First-principles data

Crystal & Symmetry & Case & experimental value & Method & Remark & Result \\
\hline
AgInTe$_{2}$ & R-3m, #166 & - & AgInTe2 (I-42d): formation enthalpy -123 kJ/mol, or -0.3187 eV/atom & MACE-MPA-0 (machine-learned potential) & - & energy of formation -0.2 eV per atom \\
MoSeTe & P-3m1 & sheet, 2 layers & - & r2SCAN+D3(BJ) & - & mean distance to the nearest neighbour 2.599 Å; height between the outermost atoms 10.46 Å; mean spacing of the layers 7.087 Å \\
SnSi2Ge3 & P3m1 & neutral Sn vacancy, 24-atom cell, from the pure elements & - & MS2 & doubtful: it includes the strain energy of another functional's geometry & defect formation energy 2.5 eV \\
B20 RhSi & P2$_{1}$3, #198 & Sb on the Si site, 1 in 16 & - & GGA-PBE & - & lattice constant a 4.754 Å; mean distance from the doped site to its 7 nearest neighbours 2.634 Å; change in volume per atom 2.360 % \\